Simulation summary

crystal  symmetry  case  method  computed band gap Eg [eV]  observed
SrGa2  P6/mmm  -  r2SCAN  0.0  -
Sr2Bi3RuO12  C2/m  -  HSE06  2.2  -
rock-salt cadmium(II) telluride  -  -  HSE06 with spin-orbit coupling  0.0  CdTe (phase not stated): band gap = 1.44 eV (298 K, one of two polymorphs)
La₂MnCd₂P₄  P2₁/m  -  HSE06  0.0  -
TaPd₂Ge₃  Pmn2₁  -  r2SCAN  0.0  -
Re₂C  P6₃mc  -  r2SCAN  0.0  -
BiPtO₄  R-3  -  r2SCAN+rVV10  0.0  -
MgBeSiO₄  Pc  -  r2SCAN  5.7  -
Ag₁₃Au₃Te₆S₂  R32  non-spin-polarized  r2SCAN+rVV10  0.4  -
AlB₃C₃  Pnma  -  r2SCAN  1.4  -
Ir₃Pt₂P₂  Pmmm  -  r2SCAN+rVV10  0.0  -
MgCdTe₂  P-42₁m  -  r2SCAN+rVV10  1.0  -